We ran RPBE//rev-vdW-DF2 on the surface reaction HCHO(a) → CH2(a) + O(a) on the Si termination of CoSi2(111) in the presence of 16.1 preadsorbed Si atoms per nm² (periodic surface cell of 1.12 square nanometres) (remark: not checked against measurements) and found that its ΔE of reaction with adsorbates at infinite separation is 0.40 eV.
We ran PBEsol + non-self-consistent spin-orbit coupling on rescaled r2SCAN geometries on a free-standing (111) nanofilm (thickness 0.24 nm) of Au (Fm-3m, cubic) (number of atomic layers N = 1) and found that its g(E_F), electronic density of states per atom at the Fermi level is 0.268 states/(eV atom).
When an isolated pair of neutral P and Hf atoms (lowest electronic state found, head-on collision, by centre-of-mass energy) is calculated with scalar-relativistic Hartree-Fock (remark: not checked against measurements), the closest-approach distance at 1000 eV is 0.568 angstrom and the closest-approach distance at 3000 eV is 0.3986 angstrom.
We ran LDA on anatase TiO2:Sr (2 Sr replacing Ti, 2 O vacancies, 8-formula-unit cell) (lowest in energy of the arrangements tried, relaxed to σ_ij = 0, P-1 space group, ideal anatase frame with a ≤ b, one domain, fixed-strain response at 0 K) (remark: the same calculation in r2SCAN+rVV10 missed its lab check; the anatase cell is probably only metastable; the anatase cell is partly reconstructed) and found that its Tr(ε_static)/3 is 13.8, its static κ along the a axis is 14.1, its static permittivity ε_b is 11.7 and its static permittivity ε_c is 15.6.
When the reaction O-H* + HfI4 → O-HfI3* + HI at a full inhibitor layer of (dimethylamino)trimethylsilane (bound by SiMe3(NMe2) + H* → SiC3H9* + C2H7N; 2.8 per nm²) on amorphous SiO2 with 4.1 OH per nm² (1.45 nm² cell, gas at 10 Pa) is calculated with transition-state theory on optB88-vdW//r2SCAN+rVV10 (remark: not checked against measurements; an unconfirmed saddle; one patch of a glass that a learned potential made; the slab has a lower form; with estimated vibrations), the lg(r_net / s⁻¹) per site, competing pathways excluded, T = 150 °C is -17.8, the lg(r_net / s⁻¹) per site, competing pathways excluded, T = 250 °C is -14.6 and the lg(r_net / s⁻¹) per site, competing pathways excluded, T = 350 °C is -12.4.
We ran r2SCAN+rVV10 on a freestanding HfO2 membrane with (110) faces and 6 cation layers, derived from the tetragonal P42/nmc polymorph (Miller indices referred to a 3.6 × 3.6 × 5.2 Å cell, 2 HF adsorbed per 26 Å² surface cell on each side) (remark: not checked against measurements; it may have no barrier to the lower form; only metastable) and found that its mean cation q_Bader (cation layer 1 from the surface, two-face average) is 2.73 e, its mean cation q_Bader (cation layer 2 from the surface, two-face average) is 2.66 e and its mean cation q_Bader (cation layer 3 from the surface, two-face average) is 2.67 e.
We ran r2SCAN on an O atom (bonded to 1 In, 1 Ga and 2 Zn; 2.89 Å from the defect) at an O vacancy holding one H (charge +1; as H on metal; the missing O was bonded to 2 In, 1 Ga and 1 Zn; nearest metals Zn at 2.0 Å, In at 2.1 Å, Ga at 2.3 Å, In at 2.5 Å and Zn at 3.2 Å) in amorphous In-Ga-Zn oxide (In:Ga:Zn = 3:1:2) (remark: such values missed their lab check; a learned potential made the glass) and found that its ¹⁷O quadrupolar coupling constant C_Q is -2.01 MHz and its asymmetry parameter of the nuclear quadrupole interaction is 0.21.
We ran r2SCAN + spin-orbit coupling on 1T-PtTe2 (r2SCAN-optimized geometry) (remark: without dispersion, so weakly bound layers or chains may lie too far apart) and found that its v_F (Fermi-surface average) is 5.91 ×10⁵ m/s.